DFT results

VHf₂SeS₅ [Cm] was studied in PBEsol+DMFT, where its long-time d-shell moment in the paramagnet (maximum over sites) equals 1.073 μB, its max. instantaneous d moment equals 1.936 μB and its quasiparticle mass renormalization equals 2.079. K₃Ni₂F₇ [I4/mmm] was studied in PBEsol+DMFT (remark: not the ground state), where its long-time d-shell moment in the paramagnet (maximum over sites) equals 1.931 μB and its max. instantaneous d moment equals 1.948 μB. Within PBEsol+DMFT, an As_Ir center in L12 VIr₃ (doped with 4.17% arsenic) is found to have a long-time d-shell moment in the paramagnet (maximum over sites) of 0.329 μB and a max. instantaneous d moment of 1.850 μB. A Co_Ni center in HfNi₂As₂ [P3̄m1] (1 of 12 replaced) was studied in PBEsol+DMFT, where its long-time d-shell moment in the paramagnet (maximum over sites) equals 0.399 μB and its max. instantaneous d moment equals 1.437 μB. A neutral Cu vacancy in CaCuPtO4 [Imma] (28-atom cell) was studied in PBEsol+DMFT, where its long-time d-shell moment in the paramagnet (maximum over sites) equals 0.947 μB and its max. instantaneous d moment equals 0.990 μB. Within PBEsol+DMFT, a Hf_Ta center (site 1 of 2) in Ta₄Cr₃C₇ [R3] (1 of 8 replaced) is found to have a long-time d-shell moment in the paramagnet (maximum over sites) of 1.668 μB and a max. instantaneous d moment of 2.432 μB. CaMnF₆ [Fm3̄m] was studied in PBEsol+DMFT, where its long-time d-shell moment in the paramagnet (maximum over sites) equals 2.943 μB and its max. instantaneous d moment equals 3.094 μB. The (0 0 1) surface of MoInO₄ [P2₁/c] (slab thickness = 3.6 Å) was studied in PBEsol+DMFT, where its long-time d-shell moment in the paramagnet (maximum over sites) equals 0.835 μB and its max. instantaneous d moment equals 1.638 μB.